BiClS2Zn (C2/m, no. 12) by DFT-HSE06 (remark: doubtful) → hole mass (harmonic mean over directions) 0.645 m_e
BaSr2CaSe2S2 (P2/m) by SG4 → hole mass (harmonic mean over directions) 0.452 m_e
As2CaGa2O7 (R32, no. 155) by DFT-r2SCAN (remark: doubtful) → hole mass (harmonic mean over directions) 3.145 m_e
β-As2Co2O7 by optB88-vdW+U (remark: doubtful) → hole mass (harmonic mean over directions) 1.720 m_e